Computed values

wurtzite GaN with Sc on 25% of the cation sites, with the dopants filling whole columns along c, stress-free, Ga36Sc12N48 cell; r2SCAN+rVV10 (remark: not checked against measurements); squared thickness-mode coupling factor k_t² 6.0 %
rock salt Al0.75Sc0.25N with Mg on 4.17% of the cation sites and O on 4.17% of the anion sites, stress-free, one quasi-random Al34Sc12Mg2N46O2 cell; r2SCAN+rVV10; volume/cation 18.24 Å3
triply charged cation [Ga(NH₂OH)(H₂O)₅]³⁺ in water, octahedral, singlet, ligand bound by 1 O on N, protonated at amine N; ligand, in any protonation state: hydroxylamine; B3LYP-D4/C-PCM with no outer waters; bond length from Ga to the ligand's O on N 1.917 Å; shortest gallium–water bond length 2.009 Å; longest Ga–OH2 bond length 2.027 Å
the gas-phase dissociation SeBr → Se + Br; CCSD(T)//ωB97X-D3(BJ) (remark: not checked against measurements); BDE at 0 K 2.21 eV
clean α-Al₂O₃(0001) slab, surface O atom (bonded to 3 Al, and to Si of the adsorbate; level with the adsorbate-free surface's top heavy atom) beside reacted trisilylamine (split into H8NSi3 (on Al and O) and H (on Al)), coverage 0.73 × 10¹⁴ cm⁻²; r2SCAN on r2SCAN+rVV10 geometries (remark: other products may be lower); initial-state Bader charge of O (no core hole) -1.67 e; q_Bader(O) with the core hole (hole charge included) -0.97 e
single Mo atom adsorbed on a pseudomorphic Zn bilayer on Cu(111); r2SCAN+rVV10 (remark: the adatom is metastable, as it's lower once it enters or rearranges the surface; functionals disagree on its spin; the added element's arrangement is assumed); minimum adatom–Zn distance in the ground-state adsorption geometry 2.42 Å; Δz from the clean surface's topmost atom, at the most stable binding site 1.72 Å; Bader charge at the preferred adsorption site 0.23 e; size of the adatom's Hirshfeld spin moment at its lowest-energy binding site 2.87 Bohr magnetons
CuAl (C2/m), Al_Cu-V_Cu pair, lattice parameter β = 125 deg; r²SCAN (remark: this method missed its lab check on diffusion in compounds); defect formation energy (effective), E_f^eff, for the on-stoichiometry crystal at 300 °C 0.77 eV
reaction Ta(CH3)3Cl2(g) + 7 SiH4(g) → TaSi2(s) + 3 SiH3CH3(g) + 2 SiH3Cl(g) + 13/2 H2(g); rev-vdW-DF2 (remark: this method missed its lab check, putting depositions too far uphill); reaction energy without zero-point or thermal corrections -3.45 eV; Gibbs reaction energy at 200 °C, all gases at 1 bar each -5.24 eV; Gibbs reaction energy at 300 °C, all gases at 1 bar each -5.59 eV; Gibbs reaction energy at 400 °C, all gases at 1 bar each -5.96 eV
OH-terminated amorphous SiO₂ (4.1 OH nm⁻²), reaction [CH3O3S]* + Ru(tmm)(CO)3 → [CH3O3S]Ru(tmm)(CO)2* + CO (Ru(tmm)(CO)3 = tricarbonyl(trimethylenemethane)ruthenium) at a full inhibitor layer of methanesulfonic acid (bound by MeSO3H + OH* → CH3SO3* + H2O; 3.4 per nm²), less one molecule per cell,, slab cell with a surface area of 1.45 nm²; optB88-vdW//r2SCAN+rVV10 (remark: not checked against measurements; an unconfirmed saddle; one patch of a glass that a learned potential made; the slab has a lower form); energy of the transition state with respect to the separated reactants 0.95 eV; ETS − EIS, with the adsorbed state as initial state (IS) 2.01 eV
gaseous WCl(OH), name: chloro(hydroxo)tungsten; PBE0-D3(BJ)//ωB97X-D3(BJ) (remark: not checked against measurements); anion vertical detachment energy 1.42 eV
beta-Si₃N₄ (P6₃/m), P_Si, charge -2, spin 1/2, about C1 symmetry, nucleus: N with 2 Si at 1.64 Å, 2.45 Å from the atom with the most spin; HSE06 (remark: this charge is never the stable one); l = 1 component of the spin population in the atom's PAW sphere 0.058 electrons
first transition state in the aqueous cleavage of the Si-O bond of Si(OH)3-OH by HF2⁻, no further explicit waters, etchant at 1 mol/L, associative path; at this point: Si-F forms; ωB97M-V/SMD//B3LYP-D4; Wiberg bond order between the central Si and the leaving O 0.72; net atomic charge of the silicon centre from intrinsic atomic orbitals 1.92 e; q_IAO(leaving O) -0.93 e; WBI(Si–F, forming) 0.22
amorphous InGaZnO₄, In atom (neighbours O at 2.11, 2.15, 2.17, 2.19 and 2.24 Å; nearest metal Zn at 3.13 Å; 2.07 Å from the defect) with the most spin in its sphere at an O vacancy (charge +1; the missing O was bonded to 3 In and 1 Ga; nearest metals In at 2.1 Å, In at 2.3 Å, Ga at 2.3 Å, In at 2.5 Å and Ga at 3.4 Å); HSE06 on r2SCAN geometries (remark: a learned potential made the glass; it may ionize in a larger cell; this form is never the stable one in HSE06); s contribution to the local spin moment in the PAW sphere 0.054 electrons; p contribution to the atom's net spin in its projector augmented-wave (PAW) sphere 0.020 electrons; d-orbital spin population in the atom's PAW sphere 0.004 electrons
amorphous SiC:H dielectric whose H atomic fraction is 42% (represented by Si₄₀C₄₄H₆₀), one NH3 molecule, guest stationary in the most stable position of one cell, its centre 2.8 Å from the nearest atom of the empty glass, nearest guest–host pair H–H at 2.36 Å; r2SCAN+rVV10 (remark: the glass is a bond-switching model); 7th highest harmonic frequency of the guest (host atoms fixed) 190 cm⁻¹; 8th highest harmonic frequency of the guest (host atoms fixed) 150 cm⁻¹; 9th highest harmonic frequency of the guest (host atoms fixed) 120 cm⁻¹; 10th highest harmonic frequency of the guest (host atoms fixed) 80 cm⁻¹; 11th highest harmonic frequency of the guest (host atoms fixed) 70 cm⁻¹
monoclinic HfO2 (P21/c), interstitial N, in its lowest form at each charge; HSE06 (remark: not checked against measurements); algebraically smallest eigenvalue of Pij, the elastic dipole tensor, in the +3 charge state with EF at the valence-band edge (positive if the crystal expands) 5.9 eV; P2 (principal elastic dipole components ordered P1 ≤ P2 ≤ P3, positive = expansive), q = +3, EF = E_VBM 13.9 eV; largest eigenvalue of the defect force-dipole tensor at charge +3, with the Fermi level at the valence band edge (positive when the defect expands the lattice) 17.9 eV
surface reaction AlF₂I_ads → AlF₂_ads + I_ads on IrAl(110), Al/Ir termination; RPBE//rev-vdW-DF2 (remark: this method puts whole depositions too far uphill; a pose with a barely broken bond is lower); ΔEr (each adsorbed species calculated separately) -0.37 eV
O_i in a-Ga₂O₃, at a site where it relaxes in charge state 0 to a peroxide ion, with O–Ga bonds of 1.97 and 2.01 Å on one O and 1.88 and 2.12 Å on the other; r²SCAN (remark: a learned potential made the glass; not checked against measurements, and a related check on crystals missed; a single hole may be bound too weakly; one site in one model); effective correlation energy U_eff -0.76 eV
bulk InP (F-43m) in which 1.56% of the phosphorus sites are occupied by selenium (impurity density 3.1×10²⁰ cm⁻³), neutral dopants in a periodic supercell, lattice constants fixed at the undoped r2SCAN+rVV10 values, without SOC; LAK on r2SCAN geometries (remark: the same calculation in HSE06 missed its lab check); rigid-band blue shift of the absorption edge of the undoped host at the same electron density 0.810 eV; optical effective mass of the undoped host in the rigid-band approximation at the same electron concentration 0.280 mₑ; rigid-band unscreened plasma energy of the pristine host at equal electron density 1.23 eV
Si₃₂C₁₆O₄₈H₃₂ supercell representing OSG (SiCOH) with one CH₂ bridge per three oxygen bridges, reaction Si-C + HCl → Si-Cl + H-C of one molecule with one Si-C bond, scission of one 1.9 Å bond chosen for its low-energy product, with 1 O and 3 C around the attacked silicon and 2 H and 2 Si around the leaving carbon, whose other bonds lie 108°, 109° and 117° from it; rev-vdW-DF2 on r2SCAN+rVV10 geometries (remark: the same calculation in r2SCAN+rVV10 missed its lab check on reaction energies; the glass is a bond-switching model); net reaction energy E_rxn (reference: molecule in vacuum and empty glass matrix, negative values favorable) -1.01 eV
gaseous [BMeCl2]2; PBE0-D3(BJ); dipole moment 0.67 D; HOMO level -8.94 eV; calculated E_LUMO − E_HOMO 7.56 eV; ZPE 227.3 kJ mol⁻¹; S°_298 478 J/(mol K); harmonic IR peak position of the most intense band 1036 cm⁻¹
Mo(110), with half a layer of O in threefold hollows (2×1), surface Mo atom (bonded to O, H and 10 Mo; 1.2 Å below the adsorbate-free surface's top heavy atom; one of 2 alike) beside the adsorbed product of the step H2 → H* + H* (H2 dissociates at a bond to H), coverage 0.89 per nm²; RPBE ΔSCF on r2SCAN+rVV10 geometries (remark: the product may have lower forms); Mo 3d5/2 binding energy (referenced to the Fermi level, calibrated to one measured line) 228.03 eV; Mo 3d5/2 BE shift from the substrate signal 0.13 eV
amorphous In-Ga-Zn-O (In:Ga:Zn = 1:1:4), O atom (bonded to 1 Ga and 3 Zn; 2.94 Å from the defect) at an O vacancy holding two H (charge 0; as two H on metals; the missing O was bonded to 1 Ga and 2 Zn; nearest metals Zn at 1.8 Å, Zn at 1.9 Å, Ga at 2.4 Å, Zn at 3.3 Å and Ga at 3.3 Å); LAK on r2SCAN geometries (remark: such values missed their lab check; a learned potential made the glass; the sign means little, as η is near 1); ¹⁷O quadrupole coupling constant (C_Q) -2.26 MHz
Pd₂Al₃ (P3̄m1), Pd_Al, Wyckoff multiplicity 2, site symmetry 3m.; PBEsol + dilute-defect thermodynamics (remark: not checked against measurements); effective defect formation energy E_f,eff from the local Arrhenius slope of concentration at 300 °C, stoichiometric compound 2.37 eV; apparent defect formation energy at 300 °C, 0.2 at.% excess Al 2.99 eV; apparent defect formation energy at 300 °C, 0.2 at.% excess Pd 1.59 eV
otherwise H-covered Si(110), band of the Si-Cl stretch of Cl bonded to Si (mixed with the motion of the slab's own bonds; one mode per cell) at the reacting site after the step SiH3Cl(g) → SiH3* + Cl* (at two bonded surface atoms (bare Si and bare Si)), 1.3 nm² cell; PBEsol (remark: not checked against measurements; the product may have lower forms); IR intensity per cell with the field normal to the surface 1.1 km/mol